- monoclinic NiCu (No. 12), (110)-oriented surface, 7.2 Å film: MEAM (force field) γ_surf 1.76 J/m^2